First-principles data

Formula	Case	Functional	Remark	Result
pristine β-Si3N4(0001)	C atom (bonded to H, O and 2 C) of intact adsorbed AlMe2(OiPr), adsorbate coverage of 0.67 per nm²	r2SCAN ΔSCF on r2SCAN+rVV10 geometries	not checked against measurements; the surface is metastable, as it has a lower form; at best metastable, as a reacted form is lower	core-level C 1s binding-energy shift (relative to C bonded to H, O and 2 C in gaseous AlMe2(OiPr)) 0.89 eV; initial-state part of the C 1s shift (relative to C bonded to H, O and 2 C in gaseous AlMe2(OiPr)) 1.99 eV; final-state (screening) part of the C 1s shift (relative to C bonded to H, O and 2 C in gaseous AlMe2(OiPr)) -1.10 eV
bare alpha-Al2O3 (0001)	C atom (bonded to 2 H, N and C; 2.9 Å above the adsorbate-free surface's top heavy atom; one of 4 alike) of intact adsorbed Ta(NtBu)(NEt2)3, adsorbate coverage of 0.73 per nm²	HSE06 ΔSCF on r2SCAN+rVV10 geometries	not checked against measurements; partly dissociated, with a bond stretched by over 18%	core-level C 1s binding-energy shift (relative to C bonded to 2 H, N and C in gaseous Ta(NtBu)(NEt2)3, a mean over 6 such atoms) -0.51 eV